Computed values

RPBE on rescaled r²SCAN geometries gives cleavage through a sheet of Pt on Al sites in the (111) plane of Al (Fm-3m) (3.63 Pt per nm² or 1 per 4 primitive cells of the plane, neutral cell, cut between atomic planes 2.30 Å apart) (remark: the same calculation in r2SCAN missed its lab check) a change in relaxed cleavage energy per platinum atom (energy of segregation from the crystal to the cleaved surface, negative means embrittlement) of -0.02 eV and a relative change in relaxed cleavage energy compared with the pristine crystal of -0.7 %.